Compound	System	Functional	Remark	q_Bader of the reacting O atom at the TS [e]	q_Bader of the reacting H atom at the TS [e]	q_Bader of the reacting Mo atom at the TS [e]	q_Bader of the reacting N atom at the TS [e]
amorphous SiO2 with 4.1 OH per nm²	reaction O-H* + O-Mo(NtBu)2(NMe2)* → (O)2Mo(NtBu)2* + HNMe2 (later ligand exchange; following O-H* + Mo(NtBu)2(NMe2)2 → O-Mo(NtBu)2(NMe2)* + HNMe2; the grafted Mo is bonded to one O of the surface), 1.45 nm² cell	r2SCAN+rVV10	one patch of a glass that a learned potential made	-1.57	0.55	2.29	-1.19